Within r2SCAN meta-GGA, vacancy-assisted Os migration in WSi2 (space group I4/mmm, #139) (on the W sublattice, in a pair with one W vacancy) (remark: this method missed its lab check; may not be converged with the cell's size; an upper bound) is found to have a diffusion activation energy at constant vacancy concentration of 6.76 eV. Within HSE06 hybrid DFT, S on N's site next to a vacancy of Ga in wurtzite GaN (space group P63mc) (net spin 3 μB at charge +1 and 2 μB at charge 0, in a metastable form at charge 0) (remark: the spin is unsure; such values missed their lab check) is found to have a spectral width of the emission at T = 0 K (h⁺ capture, initial q = 0) of 0.40 eV. The reaction O-H* + SiHMe3 → O-SiMe3* + H2 (first ligand exchange) on hydroxylated α-Al2O3(0001) with 15.3 bridging OH per nm² (1.37 nm² supercell) was studied in r2SCAN+rVV10, where its vibrational zero-point contribution to the energy barrier from the adsorbed state equals -0.17 eV, its ΔE_ZPE of the TS, referenced to infinitely separated reactants equals -0.18 eV, its change in zero-point energy upon adsorption, before any reaction equals -0.01 eV and its ΔZPE (separated reactants → separated products) equals -0.29 eV. the reaction Ir(hfac)(CO)2* → Ir(hfac)(CO)* + CO* on Ir(211) precovered with 2.2 Si per nm² (1.82 nm² cell, hfac: hexafluoroacetylacetonate) was studied in optB88-vdW//rev-vdW-DF2 (remark: the same calculation in rev-vdW-DF2 missed its lab check on clean surfaces' barriers), where its activation energy (Ea) relative to the adsorbed reactant state equals 0.08 eV and its ETS relative to the gas-phase reactant equals -3.33 eV. Within HSE06 hybrid DFT, a defect pair of Hf-site Al and a Cu interstitial defect in monoclinic HfO2 (space group P2_1/c, #14) (charge -1, spin 1/2, about C1 symmetry, nucleus: Al with 5 O at 1.84 to 2.00 Å and 1 Cu at 2.53 Å, part of the defect, 2.53 Å from the atom with the most spin) (remark: this charge is never the stable one; the isotropic part lacks core polarization) is found to have a ²⁷Al Fermi contact coupling A_iso of -1.21 MHz and a ²⁷Al anisotropic hyperfine constant b (A∥ = a + 2b) of 0.23 MHz. polar orthorhombic (Pca21) ZrO2 with La on 6.25% of the cation sites and W on 3.12% of the cation sites (stress-free, one quasi-random Zr29La2WO64 cell, lowest unconstrained path found for polarization reversal in 32 formula units) was studied in r2SCAN+rVV10, where its transition-state cell volume normalized per cation site equals 34.87 Å3 and its computed band gap (at the transition state) equals 3.42 eV. Within DFT (PBEsol), the band of the Si-O stretch of OH bonded to Hf and Si (one mode per cell) at the reacting site before the step O-Hf(OMe)3* + H2S → O-Hf(OMe)2(SH)* + MeOH (earlier: Hf(OMe)4 monomer binds at O-H and loses OMe as MeOH) on SiO2(101) (α-cristobalite, 4.9 single silanols/nm²) (cell area 1.6 nm²) (remark: not checked against measurements) is found to have a per-cell infrared absorption intensity for light polarized normal to the surface of 63 km/mol. an As vacancy decorated with 2 H near the interface of Al2O3 on an As-terminated GaAs(001) substrate (0.7 Å below the upper Al2O3/As-terminated GaAs(001) interface (interface 1), in the GaAs) was studied in r2SCAN meta-GGA (remark: one site in one model; the defect moves or rebonds away from this site; includes a wider rearrangement of the stack; not checked against measurements), where its binding energy (positive if bound) relative to 2 separate atoms of interstitial H 7.3 Å into the GaAs (Fermi level at the VBM of GaAs) equals 3.13 eV. Within G0W0@ωB97X-D3(BJ)//ωB97X-D3(BJ), gaseous Nb(NtBu)Br2 (name: dibromo(tert-butylimido)niobium) (remark: not checked against measurements) is found to have a binding energy of the occupied level numbered 19 from the HOMO, degenerate sets counted once of 23.4 eV and a binding energy of the occupied level numbered 20 from the HOMO, degenerate sets counted once of 27.0 eV. Within r2SCAN+rVV10, the etch step (*Ge)2(*GeF)GeF + MeOH(g) → (*Ge)2(*GeF)Ge(OCH3) + HF(g) (MeOH replacing F) on F/Ge(100)-(2×1) with F-Ge-Ge-F dimers (1.28 nm² surface cell) (remark: this method missed its lab check on barriers) is found to have a forward barrier from the adsorbed state of 0.43 eV, a transition-state energy minus the sum of the isolated reactant energies of -0.37 eV, an activation energy of the reverse reaction starting from the adsorbed products of 0.35 eV and an overall energy barrier (largest increase from any state to a subsequent one, including desorption) of 0.78 eV. Ga-site Ti in AlGa3P4 (space group P-43m, #215) (alloy with ordered site occupancies) was studied in DD-RSH-CAM (remark: this method missed its lab check on levels), where its spectral width of the emission at T = 300 K (h⁺ capture, initial q = -1) equals 0.22 eV. a freestanding (101)-oriented ZrO2 thin film 8 cation layers thick, cut from the ferroelectric orthorhombic Pca2_1 phase (polar axis along c, 1 × (O → 2 Cl) per face per 37 Å² cell, face polarity as cut) was studied in r2SCAN on r2SCAN+rVV10 geometries (remark: not checked against measurements; the film left that phase as it relaxed, and what it became depends on the search; the bare film is only metastable), where its reaction energy ΔEr of the pristine film with HCl, releasing H2O, per O replaced by 2 Cl (negative if favourable) equals -3.147 eV. Within PW6B95-D3(BJ)//ωB97X-D3(BJ), the gas-phase ligand exchange AlH(CH3)2 + Si(CH3)3(N(CH3)2) → Al(N(CH3)2)(CH3)2 + SiH(CH3)3 (remark: not checked against measurements) is found to have a H(products) − H(reactants) at 298 K of -42.4 kJ/mol. Within RPBE ΔSCF on r2SCAN+rVV10 geometries, an N atom (in C2H6N; bonded to 2 C, and to 2 Mo of the surface) of reacted Ta(NMe2)5 (split into C8H24N4Ta (on Mo) and C2H6N (on Mo)) on bare Mo(110) (coverage 0.89 per nm²) (remark: not checked against measurements; other products may be lower) is found to have a core-level N 1s binding-energy shift (relative to N bonded to 2 C and Ta in gaseous Ta(NMe2)5, a mean over 5 such atoms, after adding the adsorbate-free surface's work function) of 0.14 eV. Within r2SCAN+rVV10, the reaction O-H* + O-Sn(OH)3* → (O)2Sn(OH)2* + H2O (condensation; following O-H* + SnCl4 → O-SnCl3* + HCl and then O-SnCl3* + H2O → O-SnCl2(OH)* + HCl and then O-SnCl2(OH)* + H2O → O-SnCl(OH)2* + HCl and then O-SnCl(OH)2* + H2O → O-Sn(OH)3* + HCl; the grafted Sn is bonded to one O and one OH of the surface) on hydroxylated rutile SnO2(110) with terminal OH at 4.7 nm⁻² and bridging OH at 4.7 nm⁻² (1.29 nm² surface cell) (remark: sensitive to the slab's thickness) is found to have a R(H-O) in the transition-state geometry, new bond of 1.14 Å, a R(O-H) in the transition-state geometry, bond broken of 1.27 Å, a R(Sn-O) in the transition-state geometry, bond broken of 2.11 Å and a lower bound on the imaginary vibrational wavenumber of the transition state of 88 cm^-1. A Ga atom (bonded to 4 O; 2.31 Å from the defect) at interstitial H (charge -1; as a hydroxyl; nearest metals Ga at 2.3 Å, Zn at 2.4 Å, In at 2.9 Å, Zn at 3.1 Å and In at 3.3 Å) in amorphous In-Ga-Zn oxide (In:Ga:Zn = 2:1:2) was studied in r2SCAN meta-GGA (remark: such values missed their lab check; a learned potential made the glass; the structure isn't a minimum in HSE06; metals trap two of the electrons, and in HSE06 such forms are almost never as stable as charge +1; includes a lasting rearrangement of the glass; the sign means little, as η is near 1), where its gallium-71 quadrupolar coupling C_Q equals 7.1 MHz and its quadrupole asymmetry parameter η equals 0.90. Within LAK on r2SCAN geometries, an O atom (bonded to 2 In and 1 Ga; 2.57 Å from the defect) (the higher in coupling of 2 such) at interstitial H (charge +1; as a hydroxyl; nearest metals In at 2.7 Å, In at 2.7 Å, In at 2.8 Å, Ga at 3.1 Å and In at 3.5 Å) in In-Ga-O in the amorphous phase (In:Ga at. ratio 3:1) (remark: such values missed their lab check; a learned potential made the glass) is found to have a C_Q(¹⁷O) of 5.74 MHz. Within r2SCAN+rVV10, polar o-HfO2 with 6.25% of the cations replaced by Gd and 1.56% of the O sites left vacant as compensation (ε = +2% (biaxial), (111) film, Hf30Gd2O63 SQS supercell, uniform P reversal, oxygen moving across the cation planes via a Pbcm structure) is found to have a mean anion displacement between the two polarization states, relative to the cations of 0.751 Å and an effective charge of an anion over its travel of -2.04 e. Within r2SCAN + T-matrix and Boltzmann transport, an As interstitial defect in zinc-blende InP (space group F-43m, #216) (neutral charge state, 1 unpaired electron, defect concentration 1 × 10²⁰ cm⁻³, T = 300 K, RTA) (remark: this method missed its lab check; leaves out scattering by the defect's spin or reorientation; its structure depends on the supercell's size) is found to have a 50% accumulation frequency of the lattice thermal conductivity of 0.98 THz and a mean free path below which phonons carry 50% of the heat of 160 nm. Within r2SCAN meta-GGA, an O atom (bonded to 1 In and 3 Ga; 3.47 Å from the defect) at interstitial H (charge +1; as a hydroxyl; nearest metals Ga at 2.4 Å, In at 2.6 Å, In at 2.7 Å, Zn at 2.8 Å and In at 3.0 Å) in In-Ga-Zn oxide (amorphous, 3:1:1 metal atomic ratio) (remark: not checked against measurements; a learned potential made the glass; without the cell's charged background, about 0.2 eV higher per unit of positive charge; with the core hole its sign may differ) is found to have an O 1s XPS binding energy shift (initial-state approximation) referenced to the mean of all O sites in the defect-free film of 0.46 eV and an initial-state O 1s core-level shift (CLS) from the same atom's binding energy in the pristine structure of -0.01 eV. Within RPBE//r2SCAN+rVV10, the reaction Ta(NMe2)5 → Ta(NMe2)4* + NMe2* (dissociative adsorption) on bare anatase TiO2(101) (1.16 nm² cell) (remark: r2SCAN+rVV10 missed its lab check on barriers; a lower path may exist; crowded by its periodic images) is found to have an Ea (relative to the adsorbed state) of 0.94 eV, a ΔE‡ measured from the infinitely separated reactants of 2.74 eV, a backward reaction barrier of 2.10 eV and a max(Ej − Ei) over all states i and later states j of the reaction path of 2.74 eV. Within LC-ωPBE-D3(BJ)/SMD//B3LYP-D4, the aqueous cleavage of the Si-Br bond of Si(SiH3)3-Br (a cluster model of silicon after a halogen's etch) by F⁻ (no further explicit waters, etchant at 1 mol/L, direct path with no adduct) (remark: this method missed its lab check; rough, as its top isn't a saddle; with so few waters the barrier may be far off) is found to have a Gibbs free energy barrier at 25 °C (largest rise from the reactants or any preceding minimum) of 24.1 kJ/mol and a log10 k (Eyring, per bond, k in s⁻¹, 25 °C, 1 M etchant) of 8.6. The removal of one surface atom as SiCl2(g) on silicon (100) surface, initially bare with p(2×2) buckled dimers, after adsorption of 6.8 × 10¹⁴ HCl molecules/cm² (1.18 nm² surface cell) was studied in rev-vdW-DF2//r2SCAN+rVV10 (remark: not checked against measurements; a rebuilt layer, which a real surface needn't reach; an upper bound), where its ΔE_rem (minimum over sites found, any ligands supplied by the surface) equals 1.79 eV. An ordered monolayer of the amine C12H27N (R-NH2 → RNH2*, R = dodecyl) on bare tetragonal W2N(001), of the β-Mo2N type (5.46 molecules per nm², 1 per cell) was studied in r2SCAN+rVV10 on rev-vdW-DF2 geometries (remark: not checked against measurements; the uncoated surface has a lower, rebuilt form), where its reaction energy per molecule relative to the uncoated surface and gas-phase molecules (negative = favorable) equals -2.31 eV. Vacancy-assisted Li migration in AlSc (space group Pm-3m, #221) (on the Al sublattice, in a pair with one Al vacancy) was studied in PBEsol on r2SCAN geometries (remark: not checked against measurements), where its solute–vacancy binding enthalpy at 0 K (positive when the pair is bound) equals -0.08 eV. An O atom (of a hydroxyl; neighbours Zn at 2.11 Å (which has 4 O), In at 2.35 Å (6 O), In at 2.44 Å (6 O); H at 0.972 Å; 0.97 Å from the defect) at interstitial H (charge +1; as a hydroxyl; nearest metals Zn at 2.4 Å, In at 2.8 Å, In at 2.8 Å, In at 2.9 Å and In at 3.2 Å) in amorphous In-Zn oxide (In:Zn = 2:1) was studied in LAK on r2SCAN geometries (remark: such values missed their lab check; a learned potential made the glass), where its C_Q(¹⁷O) equals -6.58 MHz and its quadrupole asymmetry parameter η equals 0.18. A defect pair of Si-site Ga and Si-site Sc in 4H-SiC (space group P6_3mc, #186) (4H polytype, charge -1, spin 1/2, on the hexagonal site of Si and the quasi-cubic site of Si, about Cs symmetry, nucleus: Si with 4 C at 1.87 to 1.89 Å, 4.51 Å from the atom with the most spin, mean of 2 alike) was studied in HSE06 hybrid DFT, where its net unpaired spin inside the atomic Voronoi polyhedron equals 0.008 electrons, its atomic p spin population ρp (PAW sphere) equals 0.004 electrons and its integrated d spin density inside the atomic PAW sphere equals 0.002 electrons. Within DD-PBE0 on HSE06 geometries, a defect pair of a Ga-on-As antisite defect and Ga-site Zn in zinc-blende GaAs (charge 0, spin 1/2, about Cs symmetry, nucleus: Zn with 3 As at 2.39 to 2.40 Å, part of the defect, 3.13 Å from the atom with the most spin) (remark: probably depends on the cell's size) is found to have a ⁶⁷Zn quadrupolar coupling constant CQ of 51.9 MHz and a net unpaired spin inside the atomic Voronoi polyhedron of 0.004 electrons. cyclopentadienyldicarbonylcobalt(I) on bare Cu(100) (associative (non-dissociative) adsorption at 0.99 nm⁻²) was studied in vdW-DF2 (remark: partly dissociated, with a bond stretched by over 18%), where its shortest interfacial Co-Cu bond, adsorbate Co to substrate Cu equals 2.51 Å. Ga-site Re in ZnGaInO4 (space group P2/m, #10) (Ga and Zn ordered in rows, charge +2, spin 1, about Cs symmetry, nucleus: O with 1 Re at 1.81 Å and 2 Zn at 2.08 Å, 1.81 Å from the atom with the most spin) was studied in DD-PBE0 on HSE06 geometries, where its ¹⁷O isotropic hyperfine coupling constant equals -3.74 MHz, its anisotropic part b of the ¹⁷O hyperfine interaction (A∥ = a_iso + 2b) equals -10.6 MHz, its ¹⁷O quadrupole coupling constant equals 5.76 MHz and its net unpaired spin inside the atomic Voronoi polyhedron equals 0.108 electrons. Within HSE06 on r2SCAN+rVV10 geometries, non-polar orthorhombic (Pbcn) Hf0.5Zr0.5O2 with C on 3.12% of the anion sites and compensating vacancies on 3.12% of the O sites (fully relaxed, single Hf16Zr16C2O60 SQS) (remark: not checked against measurements) is found to have a highest occupied energy level vs. that of the polar Pca2_1 polymorph, aligned on the anions of 0.17 eV and a conduction band minimum relative to that of the polar Pca21 phase (aligned at the anions) of -0.17 eV. Within RPBE + transition-state theory with a kT/h prefactor, a dangling bond of Si3≡Si• type near the Si(001)/Al2O3 interface (0.5 Å into the Si from interface 2, the lower (001) face of Si against Al2O3, total charge 0, reaction: Si-H + H2O → Si-OH + H2) (remark: one path at one site in one model; the reactants have a lower arrangement; not checked against measurements) is found to have a common logarithm of the forward rate coefficient in s⁻¹, with zero-point correction, at 125 °C of -4.0 and a common logarithm of the forward rate coefficient in s⁻¹, with zero-point correction, at 400 °C of 3.2.